Sc3InN4 [No. 166], biaxial ε∥ = +0.8%, (0001) plane / PBE / εzz (z normal to the (0001) plane): -0.377 %
BiGaO3 [No. 12], uniaxial strain ∥ [001]: +0.8% / HSE06@PBE / calculated lowest direct bandgap: 2.829 eV
Ni4CuSn5 [No. 83] / vdW-DF / electronic density of states near the Fermi level (within about 0.2 eV): 0.579 states/eV per atom
NbMo3 [No. 10] / PET-OMAD-S (machine-learned potential) / lowest zone-center optical phonon frequency (negative if imaginary): 174.9 1/cm